* C₃₆H₃₀N₄ (P-1): r2SCAN+D3(BJ) (remark: doubtful: the cell isn't fully relaxed) calculated band gap 0.7 eV
* RaMgSbH (P3m1): SCAN+rVV10 volume 27 Å³ per atom
* Sr₃Nb₂TiO₉ (P-3m1): r²SCAN volume 13 Å³ per atom
* Ca₂MgAg₄Zn₃ (P-4m2): GGA-PBEsol bulk modulus 63 GPa
* Sr₄GeSeI₂ (P2/m): TASK onset of strong absorption (10 per μm) 2.249 eV, reflectance at 589 nm 19.37 %, refractive index at 589 nm 2.522, extinction coefficient at 589 nm 0.327, refractive index at 193 nm 1.945, extinction coefficient at 193 nm 0.872
* monoclinic yttria, at 10 GPa: r²SCAN median energy of the optical transitions 9.862 eV
* Sc₃Hf₂ZrRu₃Ir₃ (Imm2): r²SCAN density of states within about 0.4 eV of the Fermi level 0.284 states/eV per atom
* HfIrAg (Cmcm): r2SCAN+rVV10 density of states within about 0.2 eV of the Fermi level 0.386 states/eV per atom
* FeCo₉Pd₂ (P3m1): EAM (force field) (remark: without LO-TO splitting) highest zone-center phonon frequency 310 cm⁻¹
* Ni₃Sb₄ (C2/m): MACE-MPA-0 (machine-learned potential) shear modulus (Hill average) 27.99 GPa, Young's modulus (Hill average) 76.26 GPa, Poisson's ratio (Hill average) 0.362, longitudinal speed of sound in a polycrystal 3.977 km/s, transverse speed of sound in a polycrystal 1.848 km/s, elastic Debye temperature 231.4 K
* Hf₂MnIr₂NiAl₂ (P-4m2): GGA-PBEsol elastic constant C33 287.2 GPa, elastic constant C44 98.65 GPa, Poisson's ratio (Hill average) 0.321, longitudinal speed of sound in a polycrystal 4.969 km/s, transverse speed of sound in a polycrystal 2.552 km/s, elastic Debye temperature 348.6 K
* BaCu3O4 (Cmmm): AM05 (remark: doubtful: it includes the strain energy of another functional's geometry) formation energy -1.1 eV per atom